Computed values

| crystal | symmetry | case | method | remark | result |
|---|---|---|---|---|---|
| MoTa₂Si₆ | C222 | - | DFT (PBEsol) | - | heat of formation -0.6 eV per atom |
| MoW₂O₉ | Cmmm | - | DFT (PBEsol) | - | cell volume per atom 15 Å3/atom |
| MoVS₃Se | P3m1 | fixed TaMoS₃Se cell | r2SCAN+rVV10 | - | magnetic moment per atom 0.2 μ_B/atom |
| Zr₂CaSrO₆ | Cmmm | - | rigid-ion Morse (force field) | - | ΘD (elastic) 619.2 K |
| Ni₃Pt | Pm3̄m | fixed MnNi₃ cell | DFT (PBEsol) | - | N(E) within ~0.2 eV of EF 1.582 states/eV per atom; spin polarisation of the electronic states near the Fermi level -49.52 %; modulus of rigidity (Hill average) 135.2 GPa; modulus of elasticity (Hill average) 358.9 GPa; second-order elastic constant C11 454.1 GPa; second-order elastic constant C12 293.1 GPa |
| WMnSrBaO₆ | F4̄3m | - | DFT (PBEsol) | - | calculated band gap 0.0 eV |
| Ni₃Y₂PCl | R3m | - | MS2 | doubtful: it includes the strain energy of another functional's geometry | heat of formation -0.6 eV per atom |
| Mo₄Se₇Te | Pm | - | HSEsol | - | calculated lowest direct bandgap 1.457 eV |
| Pd₂V₃O₉ | Cc | - | PBE+U | - | cell volume per atom 13 Å3/atom |
| Co₆WTi | P6̄m2 | - | DFT (PBEsol) | - | cell volume per atom 11 Å3/atom |
| SnHgNAs | R3m | - | PET-OMAD-S (machine-learned potential) | - | lowest q = 0 optical phonon frequency ν_opt (minus sign if imaginary) 19.95 cm^-1 |
| Ti₃HfC₃N | R3m | biaxial ε∥ = -1%, (0001) plane | DFT (PBEsol) | - | cell volume per atom 10 Å3/atom |